Within r²SCAN, KGaGeO₄ [I4̄, tetragonal] (-3% uniaxial strain along [110]) is found to have a directionally averaged hole effective mass (harmonic mean) of 4.141 m_e, a strain energy of 3.178 meV/atom and a longitudinal stress in uniaxial tension (+) or compression (−) of -1.887 GPa.

Ce₂Pt₄ZnSn₃ [P4̄m2, tetragonal] (-0.75% biaxial strain in the (110) plane) was studied in GGA-PBEsol, where its V/N equals 20.9 Å3/atom.

Within GGA-PBEsol, ZrMoCN [R3m, rhombohedral] is found to have an E_f of -0.85 eV atom⁻¹.

TiCo3Al5 [Imm2] was studied in GGA-PBEsol, where its V/N equals 14.8 Å3/atom.

TiCrIr₆ [P4/mmm, tetragonal] was studied in SevenNet-l3i5 (machine-learned potential), where its single-crystal elastic constant C44 equals 187.8 GPa, its Poisson's ratio (Voigt–Reuss–Hill average) equals 0.302, its aggregate compressional wave velocity VP equals 5.321 km/s, its transverse sound velocity vt of the polycrystalline aggregate equals 2.833 km/s and its θD^el equals 388.7 K.

SrLiZnAs₂ [I4̄m2, tetragonal] was studied in PET-MAD-S 1.6 (machine-learned potential), where its E_f equals -0.86 eV atom⁻¹.

RuCo₂CuRh₂Al₆ [Pmm2, orthorhombic] was studied in PET-OMat-S (machine-learned potential), where its V/N equals 12.9 Å3/atom.

Within WC, Nb₂Pt [I4/mcm, tetragonal] is found to have a N(E) within ~0.2 eV of EF of 0.954 states/eV per atom.